## Co (space group P63/mmc), randomly placed interstitial N atoms, 6.2 per 100 lattice sites, begun with parallel moments
LDA on PBEsol geometries results
N(EF): 0.94 states/(eV atom)

## polar dissociation of an isolated SeBr4 molecule to SeBr3⁺ and Br⁻ by electron impact
PBE0-D3(BJ)//ωB97X-D3(BJ) results
remark: not checked against measurements
thermodynamic threshold energy at 0 K: 5.95 eV